r²SCAN predicts that α-dibismuth trimolybdenum dodecaoxide has a mean on-site interatomic force constant (IFC) for Bi of 166 N/m, a mean on-site interatomic force constant (IFC) for Mo of 802 N/m and a mean on-site interatomic force constant (IFC) for O of 236 N/m. r²SCAN+rVV10 gives C3H9BF3P (P21/m) a mean on-site interatomic force constant (IFC) for C of 766 N/m, a mean on-site interatomic force constant (IFC) for H of 223 N/m, a mean on-site interatomic force constant (IFC) for B of 523 N/m, a mean on-site interatomic force constant (IFC) for P of 582 N/m and a mean on-site interatomic force constant (IFC) for F of 207 N/m. r²SCAN+rVV10 predicts that dialuminum triselenide (#156) has a mean on-site interatomic force constant (IFC) for Al of 146 N/m and a mean on-site interatomic force constant (IFC) for Se of 134 N/m. r²SCAN+rVV10 predicts that C6H8CoO4 (#15) has a mean on-site interatomic force constant (IFC) for Co of 170 N/m, a mean on-site interatomic force constant (IFC) for H of 226 N/m, a mean on-site interatomic force constant (IFC) for C of 816 N/m and a mean on-site interatomic force constant (IFC) for O of 415 N/m. r²SCAN gives SrBiCuOSe2 (P21/m) a mean on-site interatomic force constant (IFC) for Sr of 85 N/m, a mean on-site interatomic force constant (IFC) for Bi of 156 N/m, a mean on-site interatomic force constant (IFC) for Cu of 38 N/m, a mean on-site interatomic force constant (IFC) for O of 147 N/m and a mean on-site interatomic force constant (IFC) for Se of 82 N/m. r²SCAN+U predicts that Y2FeCrO6 (P21/c) has a mean on-site interatomic force constant (IFC) for Y of 219 N/m, a mean on-site interatomic force constant (IFC) for Fe of 250 N/m, a mean on-site interatomic force constant (IFC) for Cr of 364 N/m and a mean on-site interatomic force constant (IFC) for O of 192 N/m. r²SCAN gives Si2BAs (I-42d) a mean on-site interatomic force constant (IFC) for Si of 242 N/m, a mean on-site interatomic force constant (IFC) for B of 262 N/m and a mean on-site interatomic force constant (IFC) for As of 228 N/m. r²SCAN gives Ga5O7(OH) (P63mc) a mean on-site interatomic force constant (IFC) for Ga of 301 N/m, a mean on-site interatomic force constant (IFC) for O of 271 N/m and a mean on-site interatomic force constant (IFC) for H of 255 N/m. r²SCAN gives AsFO4Zr (#12) a mean on-site interatomic force constant (IFC) for Zr of 353 N/m, a mean on-site interatomic force constant (IFC) for As of 806 N/m, a mean on-site interatomic force constant (IFC) for O of 289 N/m and a mean on-site interatomic force constant (IFC) for F of 129 N/m. r²SCAN predicts that AgInMn2S4 (#121) has a mean on-site interatomic force constant (IFC) for Ag of 46 N/m, a mean on-site interatomic force constant (IFC) for Mn of 108 N/m, a mean on-site interatomic force constant (IFC) for In of 159 N/m and a mean on-site interatomic force constant (IFC) for S of 129 N/m. r²SCAN gives AgO6TaW (#146) a mean on-site interatomic force constant (IFC) for Ag of 60 N/m, a mean on-site interatomic force constant (IFC) for Ta of 466 N/m, a mean on-site interatomic force constant (IFC) for W of 612 N/m and a mean on-site interatomic force constant (IFC) for O of 230 N/m. r²SCAN gives AgSn3Zr5 (#193) a mean on-site interatomic force constant (IFC) for Zr of 129 N/m, a mean on-site interatomic force constant (IFC) for Ag of 65 N/m and a mean on-site interatomic force constant (IFC) for Sn of 136 N/m. r²SCAN+rVV10 predicts that LaLi3Te3 (#148) has a mean on-site interatomic force constant (IFC) for Li of 33 N/m, a mean on-site interatomic force constant (IFC) for La of 100 N/m and a mean on-site interatomic force constant (IFC) for Te of 72 N/m. r²SCAN+rVV10 predicts that AlSSi (#166) has a mean on-site interatomic force constant (IFC) for Al of 166 N/m, a mean on-site interatomic force constant (IFC) for Si of 240 N/m and a mean on-site interatomic force constant (IFC) for S of 136 N/m. r²SCAN+U gives FeO8PtSr4 (#65) a mean on-site interatomic force constant (IFC) for Sr of 104 N/m, a mean on-site interatomic force constant (IFC) for Fe of 253 N/m, a mean on-site interatomic force constant (IFC) for Pt of 662 N/m and a mean on-site interatomic force constant (IFC) for O of 140 N/m. r²SCAN predicts that CuO7P2Sr (#14) has a mean on-site interatomic force constant (IFC) for Sr of 102 N/m, a mean on-site interatomic force constant (IFC) for Cu of 201 N/m, a mean on-site interatomic force constant (IFC) for P of 1003 N/m and a mean on-site interatomic force constant (IFC) for O of 356 N/m. r²SCAN+rVV10 gives Pt2S6Sn (#12) a mean on-site interatomic force constant (IFC) for Pt of 363 N/m, a mean on-site interatomic force constant (IFC) for Sn of 193 N/m and a mean on-site interatomic force constant (IFC) for S of 163 N/m. r²SCAN gives Sr2GeN2 (P42/mbc) a mean on-site interatomic force constant (IFC) for Sr of 106 N/m, a mean on-site interatomic force constant (IFC) for Ge of 228 N/m and a mean on-site interatomic force constant (IFC) for N of 150 N/m. r²SCAN+U gives Ca2FeAlO5 (Ima2) a mean on-site interatomic force constant (IFC) for Ca of 125 N/m, a mean on-site interatomic force constant (IFC) for Fe of 277 N/m, a mean on-site interatomic force constant (IFC) for Al of 440 N/m and a mean on-site interatomic force constant (IFC) for O of 205 N/m. r²SCAN+U+rVV10 gives Cl6Cs2NaV (#225) a mean on-site interatomic force constant (IFC) for Cs of 29 N/m, a mean on-site interatomic force constant (IFC) for Na of 38 N/m, a mean on-site interatomic force constant (IFC) for V of 190 N/m and a mean on-site interatomic force constant (IFC) for Cl of 63 N/m. r²SCAN+rVV10 predicts that Ag2MgSe4Si (#121) has a mean on-site interatomic force constant (IFC) for Ag of 54 N/m, a mean on-site interatomic force constant (IFC) for Mg of 84 N/m, a mean on-site interatomic force constant (IFC) for Si of 229 N/m and a mean on-site interatomic force constant (IFC) for Se of 134 N/m. r²SCAN predicts that laurionite-type barium chloride hydroxide has a mean on-site interatomic force constant (IFC) for Ba of 86 N/m, a mean on-site interatomic force constant (IFC) for O of 312 N/m, a mean on-site interatomic force constant (IFC) for H of 274 N/m and a mean on-site interatomic force constant (IFC) for Cl of 44 N/m. r²SCAN+U predicts that CeF4K (#62) has a mean on-site interatomic force constant (IFC) for K of 52 N/m, a mean on-site interatomic force constant (IFC) for Ce of 228 N/m and a mean on-site interatomic force constant (IFC) for F of 78 N/m. r²SCAN+U gives ZnMnWO6 (P42nm) a mean on-site interatomic force constant (IFC) for Zn of 138 N/m, a mean on-site interatomic force constant (IFC) for Mn of 428 N/m, a mean on-site interatomic force constant (IFC) for W of 545 N/m and a mean on-site interatomic force constant (IFC) for O of 239 N/m.